## copper (Fm-3m), Ta_Cu-B_i pair, 108-site supercell, 2.44 Å apart, sharing 3 host neighbours, B beside 6 Cu
PBEsol on rescaled r2SCAN geometries results
remark: not checked against measurements; the lone B has another site of nearly the same energy
binding energy (positive for attraction): 0.411 eV

## the gas-phase reaction Si(NMe2)3(OMe) → Si(NMe2)3 + OMe
ωB97M(2)//PBE0-D3(BJ) results
remark: not checked against measurements
bond dissociation enthalpy (BDE) at 298 K: 508.6 kJ mol⁻¹

## CCHC(C)CH(C)O* dissociation into CCHC(C)CHO* and C* on Ru(10-11)
harmonic transition-state theory on optB88-vdW//rev-vdW-DF2 results
remark: the same calculation in rev-vdW-DF2 missed its lab check on barriers
log10(k_f/s⁻¹) at 200 °C: 8.7
log10(k_f/s⁻¹) at 300 °C: 9.5
log10(k_f/s⁻¹) at 400 °C: 10.1
log₁₀(k_−1/s⁻¹), reverse step, per site with θ = 1 for each reacting adsorbate, T = 300 °C: -0.8

## electron-impact ion-pair formation from gas-phase LaCl2(NCO) giving LaCl(NCO)⁺ and Cl⁻
B2GP-PLYP-D3(BJ)//ωB97X-D3(BJ) results
remark: not checked against measurements
reaction threshold energy from thermochemistry at 0 K: 7.59 eV